formula; case; theory; remark; ΔETS relative to a lone neutral passivated DB and H2 gas [eV]; energy of the reaction end point, taking the isolated charge-neutral passivated site plus H2(g) as zero [eV]
near-interface Si dangling-bond defect (two Ge neighbors, one O neighbor) in HfO2/SiO2/strained Si0.75Ge0.25(001) (lattice-matched in plane to Si); 0.4 Å into the Si0.75Ge0.25 from interface 4, the lower (001) face of Si0.75Ge0.25 against SiO2, total charge 0, reaction: Si-H + H′2 → Si-H′ + HH′; HSE; "one path at one site in one model; this method missed its lab check"; 2.23; -0.10